- Rh₂Pt₅ [C2/m]: DFT (r2SCAN) Rh-projected spin moment magnitude from a calculation with spin-orbit coupling 0.88 μB, Pt-projected spin moment magnitude from a calculation with spin-orbit coupling 0.33 μB, total m_s (with SOC) 3.30 μB per formula unit
- CaLaAu2Zn2 [P-3m1]: DFT (r2SCAN) 400–700 nm absorption cross section per volume of a sphere in water in the small-particle limit 27 μm²/μm³, 700–1350 nm absorption cross section per volume of a sphere in water in the small-particle limit 6.1 μm²/μm³